Calculated properties

SOGGA gives As on the Sb site in AuCs$_{2}$Sb (Cmcm) (1 in 8) (remark: doubtful: it includes the strain energy of another functional's geometry) an energy of substitution of 0.0 eV. r2SCAN predicts that Si on the Al site (6-fold site) in Al$_{7}$Cu$_{2}$Sc$_{3}$ (C2/m) (1 in 21) has an energy of substitution of 0.2 eV. r2SCAN predicts that Pt on the Ir site in IrFe$_{4}$Cr (F-43m) (1 in 4) has an energy of substitution of -0.4 eV. PET-OMAD-S (machine-learned potential) predicts that W on the Mo site in MoHfSi (P31m) (1 in 9) has an energy of substitution of 0.3 eV. r2SCAN+SOC gives Na on the Zr site (site 1 of 2) in TiZr$_{4}$C$_{5}$ (C2/m) (1 in 12) (remark: doubtful: it includes the strain energy of another functional's geometry) an energy of substitution of 7.1 eV. PBEsol predicts that Cu on the Au site (next to 4 Ag and 8 Au) in Ag$_{4}$Au$_{5}$ (I4/mmm) (1 in 15) has an energy of substitution of 0.2 eV. HSE06 predicts that Te on the P site in NiMgP (P6$_{3}$/mmc) (1 in 8) has an energy of substitution of 0.6 eV. optB88-vdW predicts that Sb on the Te site (site 3 of 3) in MoZrSeTe$_{3}$ (P3m1) (1 in 12) has an energy of substitution of 1.3 eV. LDA gives B on the C site in B1 ZrC (1 in 16) (remark: doubtful: it includes the strain energy of another functional's geometry) an energy of substitution of 1.0 eV. WC gives Pb substituting for Mo in TiMoC2 (R-3m) (1 in 7) (remark: doubtful: it includes the strain energy of another functional's geometry) an energy of substitution of 7.3 eV. vdW-DF gives C on the B site in Rh$_{5}$TiSc$_{2}$B$_{2}$ (P4/mbm) (1 in 8) (remark: doubtful: it includes the strain energy of another functional's geometry) an energy of substitution of 2.0 eV. HSE06 gives substitutional Pb in S (P3$_{2}$21) (1 in 54) (remark: doubtful: it relaxed to a cell whose proportions differ from the given one's by over 8%) an energy of substitution of -0.3 eV. PET-MAD-S 1.6 (machine-learned potential) predicts that Si substituting for Sb (4-fold site) in Sr2Ag4BiSb3 (C222) (1 in 9) has an energy of substitution of 0.7 eV. SevenNet-l3i5 (machine-learned potential) predicts that Sc substituting for Zr (next to 2 Nb and 6 Rh) in Zr6NbRh5 (C2/m) (1 in 12) has an energy of substitution of -0.3 eV. r2SCAN+SOC gives Mo on the Bi site (site 2 of 3) in Bi$_{2}$Sc$_{3}$Se (C2/m) (1 in 12) (remark: doubtful: it includes the strain energy of another functional's geometry) an energy of substitution of 2.7 eV. revTPSS predicts that Pb on the In site in AlGa$_{2}$InAs$_{4}$ (P-42m) (1 in 4) (remark: doubtful: it includes the strain energy of another functional's geometry) has an energy of substitution of 1.5 eV. r2SCAN gives Cr substituting for W in Rh2WO6 (P42/mnm) (1 in 4) an energy of substitution of 1.6 eV. LDA gives Bi substituting for Mo (site 2 of 2) in ZrWMo2S8 (P3m1) (1 in 8) (remark: doubtful: it includes the strain energy of another functional's geometry) an energy of substitution of 5.9 eV. PBEsol gives Ce on the vanadium site in L12 Rh$_{3}$V (1 in 8) an energy of substitution of -0.2 eV. r2SCAN gives Ni on the Pd site in Au$_{5}$Pd$_{2}$Mg (Pbam) (1 in 8) an energy of substitution of 0.9 eV. optB88-vdW gives In substituting for Ga in LaPd4Ga (Cmmm) (1 in 6) (remark: doubtful: it includes the strain energy of another functional's geometry) an energy of substitution of 0.6 eV. PBEsol gives Sn on the Ga site in GaCoRhFe (F-43m) (1 in 8) an energy of substitution of 1.0 eV. HSE06 predicts that As substituting for Al in Pt3Al (P4/mbm) (1 in 8) has an energy of substitution of 2.4 eV. SevenNet-l3i5 (machine-learned potential) predicts that Sc on the La site (8-fold site) in X1-La$_{2}$SiO$_{5}$ (1 in 8) has an energy of substitution of 1.5 eV.